Computed values

atomic Ir adsorbed on Al/Ir-terminated IrAl(110) precovered with 6.8 Al(CH3) per nm², in-plane cell area 1.02 nm² / rev-vdW-DF2 (remark: the layer rearranges into a higher form than its reference, and a lower one may exist) / shortest adsorbate-to-substrate Ir–Al bond distance: 2.40 Å / shortest Ir-Ir bond length at the adsorbate/surface interface: 2.91 Å